First-principles data

| Crystal | Case | Method | Remark | Mean cation Bader charge in cation layer 1 (counted from the polarization's positive face) [e] | Mean cation Bader charge in cation layer 2 (counted from the polarization's positive face) [e] | Mean cation Bader charge in cation layer 3 (counted from the polarization's positive face) [e] | Mean cation Bader charge in cation layer 4 (counted from the polarization's positive face) [e] | Mean cation Bader charge in cation layer 5 (counted from the polarization's positive face) [e] | Mean cation Bader charge in cation layer 6 (counted from the polarization's positive face) [e] |
|---|---|---|---|---|---|---|---|---|---|
| unsupported 8-cation-layer (011) slab cleaved from ferroelectric o-HfO₂ (Pca21) | slab at -3% equibiaxial strain, polar axis along [001], coverage of 1 OH⁻ (positive face) and 1 H⁺ (negative face) per 35 Å² | r2SCAN+rVV10 | not checked against measurements; it may have no barrier to the lower form; only metastable | 2.60 | 2.62 | 2.65 | 2.64 | 2.65 | 2.65 |